First-principles data

formula & space group & case & functional & remark & result \\
\hline
rhombohedral LiAgTa$_2$Se$_6$ & R3 & - & mBJ & - & calculated direct band gap 1.073 eV \\
tetragonal Ir$_2$ZnGa & P4/mmm & - & DFT-r2SCAN & - & bulk resistivity at room temperature 3 micro-ohm cm \\
monoclinic In$_3$AlAs$_4$ & Pm & - & PET-MAD-S 1.6 (machine-learned potential) & - & cell volume per atom 27 Å³/atom \\
rhombohedral C$_2$GeSi$_7$ & R3m & - & HSE12s+SOC & - & calculated E$_g$ 0.0 eV \\
Ca4MgZnO6 & C2/m & - & DFT-r2SCAN & - & avg. distance from Zn to its 6 NNs 2.231 Å; avg. distance from Mg to its 6 NNs 2.207 Å \\
BeCdGe2P4 & I-4 & - & DFT-PBEsol & - & cell volume per atom 20 Å³/atom \\
rhombohedral AgSn$_2$ & R-3m & - & DFT-PBEsol & doubtful & average band velocity magnitude at E$_F$ 10.02 10⁵ m/s \\
tetragonal Si$_5$GeSn$_4$ & I-4m2 & at 8 GPa & DFT-r2SCAN & - & wavenumber of the lowest-lying optical phonon at the Brillouin zone centre (negative if imaginary) 52.28 cm^-1 \\